{"compound": "TaNb2Si2", "space_group": "P4/mbm, no. 127", "system": "neutral Nb vacancy (VNb), 30-atom simulation cell", "method": "r²SCAN", "average displacement of first-nearest-neighbor atoms away from the defect site [angstrom]": -0.138, "largest host-atom relaxation distance [angstrom]": 0.201}
{"compound": "Ti2Al2Hf2C5", "space_group": "R-3m, no. 166", "system": "neutral Hf-on-Al antisite (HfAl), 33-atom simulation cell", "method": "r²SCAN", "average displacement of first-nearest-neighbor atoms away from the defect site [angstrom]": 0.093, "largest host-atom relaxation distance [angstrom]": 0.138}
{"compound": "NiZnGa", "space_group": "P42/mmc, no. 131", "system": "neutral Ni-on-Ga antisite (NiGa), 24-atom simulation cell", "method": "r²SCAN", "average displacement of first-nearest-neighbor atoms away from the defect site [angstrom]": -0.123, "largest host-atom relaxation distance [angstrom]": 0.370}
{"compound": "Sn2Ge3Se2Te3", "space_group": "R3m, no. 160", "system": "neutral Ge vacancy (VGe) (site 3 of 3), 40-atom simulation cell", "method": "r²SCAN", "average displacement of first-nearest-neighbor atoms away from the defect site [angstrom]": 0.232, "largest host-atom relaxation distance [angstrom]": 0.417}
{"compound": "Pb4S2SeTe", "space_group": "P-1, no. 2", "system": "neutral Se vacancy (VSe), 32-atom simulation cell", "method": "r²SCAN", "average displacement of first-nearest-neighbor atoms away from the defect site [angstrom]": -0.106, "largest host-atom relaxation distance [angstrom]": 0.410}
{"compound": "Y3Pd3Ag2", "space_group": "P63/mcm", "system": "neutral Ag-on-Y antisite, 32-atom cell", "method": "r²SCAN", "average displacement of first-nearest-neighbor atoms away from the defect site [angstrom]": -0.177, "largest host-atom relaxation distance [angstrom]": 0.304}
{"compound": "Sr3Cr2O8", "space_group": "C2, no. 5", "system": "neutral Sr vacancy (VSr) (8-fold site), 26-atom simulation cell", "method": "r²SCAN", "remark": "doubtful: the cell, or its vacuum, may be too small for this result", "average displacement of first-nearest-neighbor atoms away from the defect site [angstrom]": 0.125}
{"compound": "MnNi14As", "space_group": "P4/mmm, no. 123", "system": "neutral Mn-on-Ni antisite (MnNi) (site 2 of 5), 32-atom simulation cell", "method": "r²SCAN", "average displacement of first-nearest-neighbor atoms away from the defect site [angstrom]": 0.028, "largest host-atom relaxation distance [angstrom]": 0.034}
{"compound": "Li5NbO5", "space_group": "C2/c", "system": "neutral O vacancy (site 3 of 3), 44-atom cell", "method": "r²SCAN", "average displacement of first-nearest-neighbor atoms away from the defect site [angstrom]": 0.130, "largest host-atom relaxation distance [angstrom]": 0.365}
{"compound": "Zr3Pd4Sb4", "space_group": "I-42m", "system": "neutral Zr vacancy (site 2 of 2), 33-atom cell", "method": "r²SCAN", "average displacement of first-nearest-neighbor atoms away from the defect site [angstrom]": -0.008, "largest host-atom relaxation distance [angstrom]": 0.071}
{"compound": "Zr2SnS6", "space_group": "P-3m1, no. 164", "system": "neutral Sn-on-S antisite (SnS) (site 2 of 3), 36-atom simulation cell", "method": "r2SCAN+D3(BJ)", "average displacement of first-nearest-neighbor atoms away from the defect site [angstrom]": 0.123, "largest host-atom relaxation distance [angstrom]": 0.832}
{"compound": "Mg2Au2Ag", "space_group": "P4/mbm, no. 127", "system": "neutral Au-on-Mg antisite (AuMg), 30-atom simulation cell", "method": "r²SCAN", "average displacement of first-nearest-neighbor atoms away from the defect site [angstrom]": 0.026, "largest host-atom relaxation distance [angstrom]": 0.236}
{"compound": "Ti8CN3", "space_group": "P-4m2, no. 115", "system": "neutral Ti vacancy (VTi) (site 1 of 4), 24-atom simulation cell", "method": "r²SCAN", "average displacement of first-nearest-neighbor atoms away from the defect site [angstrom]": 0.042, "largest host-atom relaxation distance [angstrom]": 0.147}
{"compound": "Sr2Ga3", "space_group": "Cmcm", "system": "neutral Ga vacancy (site 2 of 3), 50-atom cell", "method": "r²SCAN", "average displacement of first-nearest-neighbor atoms away from the defect site [angstrom]": 0.092, "largest host-atom relaxation distance [angstrom]": 0.166}
{"compound": "BaMg4Ge3", "space_group": "P4/mmm", "system": "neutral Ge vacancy (8-fold site), 32-atom cell", "method": "r²SCAN", "average displacement of first-nearest-neighbor atoms away from the defect site [angstrom]": -0.040, "largest host-atom relaxation distance [angstrom]": 0.040}
{"compound": "SrMg2Ti2O7", "space_group": "Imm2, no. 44", "system": "neutral Ti vacancy (VTi), 24-atom simulation cell", "method": "r²SCAN", "average displacement of first-nearest-neighbor atoms away from the defect site [angstrom]": 0.136, "largest host-atom relaxation distance [angstrom]": 0.230}